Computed values

r²SCAN+rVV10 run on interstitial oxygen near the interface between amorphous HfO2 and monolayer WS2, 0.3 Å into the monolayer WS2 from interface 1, bonded to 3 Hf at charge +1, bonded to 3 Hf at charge -2 (remark: one site in one model; a metastable level in HSE06; the glass itself may hold the carrier; its depth differs with its charge; the same calculation in HSE06 missed its lab check) finished: (-1/-2) charge transition level above the VBM of monolayer WS2 = 0.02 eV